Calculated properties

Ga$_2$MoWO$_8$F$_2$ (P$\bar{4}$m2, #115), ε_[100] = +1.6%, uniaxial by DFT-HSE06 => lowest zone-center optical phonon frequency (negative if imaginary) 17.45 cm^-1